The band of the Hf-N stretch of N bonded to two C and Hf (mixed with the rock of CH3 bonded to N; 2 modes per cell) at the reacting site after the step N-H* + Hf(NMe2)4 → N-Hf(NMe2)3* + HNMe2 on AlN(10-10), with one NH2 on each top Al and one H on each top N (0.9 nm² cell) was studied in rev-vdW-DF2 (remark: the product may have lower forms), where its harmonic wavenumber (intensity-weighted mean) equals 517 cm-1.
Within r2SCAN+rVV10, the band of the rock of CH3 bonded to C (mixed with the skeletal bend at O bonded to two Al and C; skeletal bend at Al bonded to C and three O; the 5th highest in wavenumber of 5 such; 3 modes per cell) at the reacting site after the step O-SiMe3* + [AlMe2(OiPr)]2 → O-Al2Me3(OiPr)2* + SiMe4 (earlier: SiMe3(NMe2) binds at O-H and loses NMe2 as HNMe2) on Q³ α-cristobalite SiO2(101) surface (4.9 SiOH nm⁻²) (computational cell 1.6 nm² in area) (remark: such values missed their lab check in r2SCAN+rVV10; the product may have lower forms; less sure, as it couples to atoms that were held) is found to have a harmonic wavenumber (intensity-weighted mean) of 433 cm-1 and a harmonic wavenumber with D in place of H of 383 cm-1.